Calculated properties

At the PBEsol on HSE06 geometries level, a vacancy of Si in diamond cubic Si (Fd-3m) (charge -1, spin 1/2, about C2v symmetry, nucleus: Si with 4 Si at 2.35 to 2.36 Å, 3.99 Å from the atom with the most spin, mean of 4 alike) (remark: not the lowest state that a search found; the ground state is unsure) shows a spin density integrated over the atom's Voronoi cell of 0.017 electrons.